{"formula": "c-In2O3", "case": "Ag_In, In site, CN = 6 (O), d_avg = 2.19 Å, M = 0 μB (q = 0), 1 μB (q = -1)", "xc": "HSE06 + one-dimensional multiphonon theory", "remark": "depends on where the coupling is taken; such values missed their lab check badly, and real capture can be far faster", "electron capture cross section by direct multiphonon emission at room temperature for the defect in charge state 0 [cm²]": 1.5e-19, "electron capture cross section by direct multiphonon emission at 150 K for the defect in charge state 0 [cm²]": 1.7e-19, "electron capture cross section by direct multiphonon emission at 450 K for the defect in charge state 0 [cm²]": 1.3e-19, "Cn (300 K, direct multiphonon capture, defect charge q = 0 before capture) [cm³/s]": 3.6e-12, "activation energy of the electron capture cross-section near 300 K, charge state 0 [eV]": -0.01}
{"formula": "diamond cubic Si", "sg": "Fd-3m, no. 227", "case": "Ir_Si, net magnetization 0 μB (q = +1), 1 μB (q = 0)", "xc": "HSE06 + one-dimensional multiphonon theory", "remark": "other routes probably dominate; such values missed their lab check badly, and real capture can be far faster", "hole capture cross section by direct multiphonon emission at room temperature for the defect in charge state 0 [cm²]": 1.3e-20, "hole capture cross section by direct multiphonon emission at 150 K for the defect in charge state 0 [cm²]": 2.9e-23, "hole capture cross section by direct multiphonon emission at 450 K for the defect in charge state 0 [cm²]": 4.3e-19, "direct multiphonon hole capture coefficient at room temperature for the defect in charge state 0 [cm³/s]": 2e-13, "activation energy of the hole capture cross section near 300 K for charge state 0 [eV]": 0.23}
{"formula": "w-AlN", "case": "Al_N, net magnetization 3 μB (q = +1), 2 μB (q = 0)", "xc": "r2SCAN + one-dimensional multiphonon theory with HSE06 coupling", "remark": "the carrier changes its orbital on the way; from an extrapolated curve; other routes probably dominate; such values missed their lab check badly, and real capture can be far faster", "electron capture cross section by direct multiphonon emission at room temperature for the defect in charge state +1 [cm²]": 1.8e-17}
{"formula": "α-Al2O3", "case": "In_Al, net magnetization 0 μB (q = 0), 1 μB (q = -1)", "xc": "HISS + one-dimensional multiphonon theory with HSE06 coupling", "remark": "one charge is never the lowest (negative U); from an extrapolated curve; near or past the s-wave limit, so it only shows fast capture; such values missed their lab check badly, and real capture can be far faster", "electron capture cross section by direct multiphonon emission at room temperature for the defect in charge state 0 [cm²]": 5.9e-14}
{"formula": "wurtzite ZnO", "sg": "P63mc, no. 186", "case": "C_O, μ_tot(q = +3) = 1 μB, μ_tot(q = +2) = 0 μB, q = +3 in a metastable atomic configuration", "xc": "HISS + one-dimensional multiphonon theory with HSE06 coupling", "remark": "one charge is never the lowest (negative U); the repulsion is overstated; such values missed their lab check badly, and real capture can be far faster", "hole capture cross section by direct multiphonon emission at room temperature for the defect in charge state +2 [cm²]": 5.4e-21}
{"formula": "monoclinic HfO2", "sg": "P21/c", "case": "Y on Hf's site next to interstitial H, net spin 1 μB at charge +1 and 0 μB at charge 0", "xc": "HSE06 + one-dimensional multiphonon theory", "remark": "the host also self-traps holes; from an extrapolated curve; such values missed their lab check badly, and real capture can be far faster", "hole capture cross section by direct multiphonon emission at room temperature for the defect in charge state 0 [cm²]": 5.2e-16, "hole capture cross section by direct multiphonon emission at 150 K for the defect in charge state 0 [cm²]": 5.4e-17, "hole capture cross section by direct multiphonon emission at 450 K for the defect in charge state 0 [cm²]": 1.5e-15, "direct multiphonon hole capture coefficient at room temperature for the defect in charge state 0 [cm³/s]": 3.5e-09, "activation energy of the hole capture cross section near 300 K for charge state 0 [eV]": 0.08}
{"formula": "alpha-quartz SiO2", "sg": "P3221, no. 154", "case": "v_O-Ge_Si, μ_tot(q = +1) = 1 μB, μ_tot(q = 0) = 0 μB, q = +1 in a metastable atomic configuration", "xc": "r2SCAN + one-dimensional multiphonon theory with HSE06 coupling", "remark": "one charge is never the lowest (negative U); from an extrapolated curve; such values missed their lab check badly, and real capture can be far faster", "hole capture cross section by direct multiphonon emission at room temperature for the defect in charge state 0 [cm²]": 5.1e-19}
{"formula": "rock-salt MgO", "case": "N_O, net magnetization 1 μB (q = 0), 0 μB (q = -1)", "xc": "HSE06 + one-dimensional multiphonon theory", "remark": "the carrier changes its orbital on the way; from an extrapolated curve; other routes probably dominate; such values missed their lab check badly, and real capture can be far faster", "hole capture cross section by direct multiphonon emission at room temperature for the defect in charge state -1 [cm²]": 3.7e-16, "hole capture cross section by direct multiphonon emission at 150 K for the defect in charge state -1 [cm²]": 4.8e-16, "hole capture cross section by direct multiphonon emission at 450 K for the defect in charge state -1 [cm²]": 4.7e-16, "direct multiphonon hole capture coefficient at room temperature for the defect in charge state -1 [cm³/s]": 2.9e-09, "activation energy of the hole capture cross section near 300 K for charge state -1 [eV]": 0.01}
{"formula": "zinc-blende GaP", "sg": "F-43m, no. 216", "case": "Re_Ga, net magnetization 0 μB (q = 0), 1 μB (q = -1)", "xc": "HSE06 + one-dimensional multiphonon theory", "remark": "from an extrapolated curve; such values missed their lab check badly, and real capture can be far faster", "electron capture cross section by direct multiphonon emission at room temperature for the defect in charge state 0 [cm²]": 3.1e-16, "electron capture cross section by direct multiphonon emission at 150 K for the defect in charge state 0 [cm²]": 6.4e-17, "electron capture cross section by direct multiphonon emission at 450 K for the defect in charge state 0 [cm²]": 7.7e-16, "Cn (300 K, direct multiphonon capture, defect charge q = 0 before capture) [cm³/s]": 5.8e-09, "activation energy of the electron capture cross-section near 300 K, charge state 0 [eV]": 0.06}
{"formula": "A-La2O3", "case": "Ti_La, net magnetization 0 μB (q = -1), 1 μB (q = -2)", "xc": "HISS + one-dimensional multiphonon theory with HSE06 coupling", "remark": "the spin is unsure; a lower electronic state was found; such values missed their lab check badly, and real capture can be far faster", "electron capture cross section by direct multiphonon emission at room temperature for the defect in charge state -1 [cm²]": 1e-17}
{"formula": "cubic Y2O3", "sg": "Ia-3", "case": "Sn on Y's site, on the Y site with 6 O neighbours at a mean 2.28 Å, net spin 1 μB at charge 0 and 0 μB at charge -1", "xc": "HISS + one-dimensional multiphonon theory with HSE06 coupling", "remark": "one charge is never the lowest (negative U); such values missed their lab check badly, and real capture can be far faster", "electron capture cross section by direct multiphonon emission at room temperature for the defect in charge state 0 [cm²]": 9e-15}
{"formula": "hexagonal GaN", "case": "N_i-H_i, net magnetization 1 μB (q = +1), 0 μB (q = 0)", "xc": "r2SCAN + one-dimensional multiphonon theory with HSE06 coupling", "remark": "from an extrapolated curve; depends on where the coupling is taken; such values missed their lab check badly, and real capture can be far faster", "hole capture cross section by direct multiphonon emission at room temperature for the defect in charge state 0 [cm²]": 8.9e-16}
{"formula": "4H-SiC", "case": "O_i, μ_tot(q = -1) = 1 μB, μ_tot(q = -2) = 0 μB, q = -1 in a metastable atomic configuration", "xc": "r2SCAN + one-dimensional multiphonon theory with HSE06 coupling", "remark": "one charge is never the lowest (negative U); from an extrapolated curve; near or past the s-wave limit, so it only shows fast capture; such values missed their lab check badly, and real capture can be far faster", "hole capture cross section by direct multiphonon emission at room temperature for the defect in charge state -2 [cm²]": 5.3e-13}
{"formula": "Ge-I", "case": "C_Ge-As_Ge, net magnetization 0 μB (q = +1), 1 μB (q = 0)", "xc": "r2SCAN + one-dimensional multiphonon theory with HSE06 coupling", "remark": "a lower electronic state was found; the pair isn't bound at some charges; other routes probably dominate; such values missed their lab check badly, and real capture can be far faster", "hole capture cross section by direct multiphonon emission at room temperature for the defect in charge state 0 [cm²]": 2.7e-20}
{"formula": "InGaZnO4", "sg": "P2/m", "case": "W on In's site next to a vacancy of Ga, with its cations ordered, on the In site with 6 O neighbours at a mean 2.19 Å, net spin 2 μB at charge +2 and 1 μB at charge +1", "xc": "HISS + one-dimensional multiphonon theory with HSE06 coupling", "remark": "from an extrapolated curve; other routes probably dominate; such values missed their lab check badly, and real capture can be far faster", "electron capture cross section by direct multiphonon emission at room temperature for the defect in charge state +2 [cm²]": 5.1e-19}
{"formula": "beta-Si3N4", "case": "H_i-v_Si, μ_tot(q = +1) = 0 μB, μ_tot(q = 0) = 1 μB, q = 0 in a metastable atomic configuration", "xc": "HISS + one-dimensional multiphonon theory with HSE06 coupling", "remark": "the same atoms are lower as another defect; such values missed their lab check badly, and real capture can be far faster", "hole capture cross section by direct multiphonon emission at room temperature for the defect in charge state 0 [cm²]": 2.8e-16}
{"formula": "2H-WS2", "sg": "P63/mmc, no. 194", "case": "H_i, μ_tot(q = +1) = 0 μB, μ_tot(q = 0) = 1 μB, q = +1 in a metastable atomic configuration", "xc": "HSE06 + one-dimensional multiphonon theory", "remark": "one vibration describes it poorly; from an extrapolated curve; near or past the s-wave limit, so it only shows fast capture; such values missed their lab check badly, and real capture can be far faster", "electron capture cross section by direct multiphonon emission at room temperature for the defect in charge state +1 [cm²]": 1.1e-13, "electron capture cross section by direct multiphonon emission at 150 K for the defect in charge state +1 [cm²]": 2.1e-13, "electron capture cross section by direct multiphonon emission at 450 K for the defect in charge state +1 [cm²]": 7.6e-14, "Cn (300 K, direct multiphonon capture, defect charge q = +1 before capture) [cm³/s]": 1.8e-06, "activation energy of the electron capture cross-section near 300 K, charge state +1 [eV]": -0.02}
{"formula": "diamond (C)", "case": "C_i, μ_tot(q = -1) = 1 μB, μ_tot(q = -2) = 0 μB, q = -2 in a metastable atomic configuration", "xc": "DD-r2SCAN + one-dimensional multiphonon theory with HSE06 coupling", "remark": "one charge would lose its carrier to a band; such values missed their lab check badly, and real capture can be far faster", "electron capture cross section by direct multiphonon emission at room temperature for the defect in charge state -1 [cm²]": 7.8e-20}
{"formula": "rutile TiO2", "sg": "P42/mnm, no. 136", "case": "Ru_Ti, net magnetization 1 μB (q = +3), 2 μB (q = +2)", "xc": "DD-r2SCAN + one-dimensional multiphonon theory with HSE06 coupling", "remark": "depends on the cell's size; the host also self-traps holes; from an extrapolated curve; such values missed their lab check badly, and real capture can be far faster", "hole capture cross section by direct multiphonon emission at room temperature for the defect in charge state +2 [cm²]": 1.8e-16}
{"formula": "rhombohedral LaAlO3", "case": "Cu_Al, net magnetization 2 μB (q = 0), 1 μB (q = -1)", "xc": "r2SCAN + one-dimensional multiphonon theory with HSE06 coupling", "remark": "from an extrapolated curve; other routes probably dominate; such values missed their lab check badly, and real capture can be far faster", "electron capture cross section by direct multiphonon emission at room temperature for the defect in charge state 0 [cm²]": 1.5e-24}
{"formula": "zinc-blende SiGe", "sg": "F-43m", "case": "Sb on Si's site next to a vacancy of Si, an ordered alloy, net spin 0 μB at charge +1 and 1 μB at charge 0", "xc": "HSE06 + one-dimensional multiphonon theory", "remark": "the same atoms are lower as another defect; the spin is unsure; such values missed their lab check badly, and real capture can be far faster", "hole capture cross section by direct multiphonon emission at room temperature for the defect in charge state 0 [cm²]": 6.3e-15, "hole capture cross section by direct multiphonon emission at 150 K for the defect in charge state 0 [cm²]": 1.5e-15, "hole capture cross section by direct multiphonon emission at 450 K for the defect in charge state 0 [cm²]": 1.1e-14, "direct multiphonon hole capture coefficient at room temperature for the defect in charge state 0 [cm³/s]": 1.1e-07, "activation energy of the hole capture cross section near 300 K for charge state 0 [eV]": 0.04}
{"formula": "beta-Ga2O3", "sg": "C2/m", "case": "Hf on Ga's site next to a vacancy of Ga, on the Ga site with 4 O neighbours at a mean 1.84 Å and the Ga site with 4 O neighbours at a mean 1.84 Å, net spin 2 μB at charge +2 and 1 μB at charge +1", "xc": "HSE06 + one-dimensional multiphonon theory", "remark": "one charge is never the lowest (negative U); the pair isn't bound at some charges; the carrier changes its orbital on the way; one vibration describes it poorly; from an extrapolated curve; other routes probably dominate; such values missed their lab check badly, and real capture can be far faster", "electron capture cross section by direct multiphonon emission at room temperature for the defect in charge state +2 [cm²]": 5.4e-17, "electron capture cross section by direct multiphonon emission at 150 K for the defect in charge state +2 [cm²]": 6.1e-17, "electron capture cross section by direct multiphonon emission at 450 K for the defect in charge state +2 [cm²]": 4.7e-17, "Cn (300 K, direct multiphonon capture, defect charge q = +2 before capture) [cm³/s]": 1.2e-09, "activation energy of the electron capture cross-section near 300 K, charge state +2 [eV]": -0.01}
{"formula": "BN", "sg": "F-43m", "case": "Co on B's site, net spin 2 μB at charge 0 and 3 μB at charge -1", "xc": "HISS + one-dimensional multiphonon theory with HSE06 coupling", "remark": "from an extrapolated curve; other routes probably dominate; such values missed their lab check badly, and real capture can be far faster", "hole capture cross section by direct multiphonon emission at room temperature for the defect in charge state -1 [cm²]": 1.2e-19}
{"formula": "monoclinic ZrO2", "case": "Tc_Zr, net magnetization 1 μB (q = +2), 2 μB (q = +1)", "xc": "HISS + one-dimensional multiphonon theory with HSE06 coupling", "remark": "the host also self-traps holes; such values missed their lab check badly, and real capture can be far faster", "hole capture cross section by direct multiphonon emission at room temperature for the defect in charge state +1 [cm²]": 4.3e-18}
{"formula": "HfZrO4", "sg": "Pc", "case": "Ag on Hf's site, net spin 1 μB at charge 0 and 0 μB at charge -1", "xc": "HISS + one-dimensional multiphonon theory with HSE06 coupling", "remark": "the host also self-traps holes; from an extrapolated curve; near or past the s-wave limit, so it only shows fast capture; such values missed their lab check badly, and real capture can be far faster", "hole capture cross section by direct multiphonon emission at room temperature for the defect in charge state -1 [cm²]": 8.5e-14}
{"formula": "rutile GeO2", "sg": "P42/mnm", "case": "Cr on Ge's site, net spin 1 μB at charge +1 and 2 μB at charge 0", "xc": "r2SCAN + one-dimensional multiphonon theory with HSE06 coupling", "remark": "one charge would lose its carrier to a band; from an extrapolated curve; other routes probably dominate; depends on where the coupling is taken; such values missed their lab check badly, and real capture can be far faster", "hole capture cross section by direct multiphonon emission at room temperature for the defect in charge state 0 [cm²]": 8.9e-21}
{"formula": "rutile SnO2", "case": "v_Sn, net magnetization 1 μB (q = -3), 0 μB (q = -4)", "xc": "r2SCAN + one-dimensional multiphonon theory with HSE06 coupling", "remark": "an unsure charge correction; such values missed their lab check badly, and real capture can be far faster", "electron capture cross section by direct multiphonon emission at room temperature for the defect in charge state -3 [cm²]": 6e-19}
{"formula": "tetragonal SrTiO3", "case": "Zn_Ti, net magnetization 1 μB (q = -1), 0 μB (q = -2)", "xc": "DD-r2SCAN + one-dimensional multiphonon theory with HSE06 coupling", "remark": "one charge is never the lowest (negative U); depends on the cell's size; may include a distortion of the host itself; such values missed their lab check badly, and real capture can be far faster", "electron capture cross section by direct multiphonon emission at room temperature for the defect in charge state -1 [cm²]": 4.2e-23}